DFT results

Task: estimate the HSE06 result for a (1 0 0) slab of Pt5Zn2Al (space group Pbam) (10.8 Å film) (remark: doubtful: it includes the strain energy of another functional's geometry).
Answer: surface energy σ 1.90 J m-2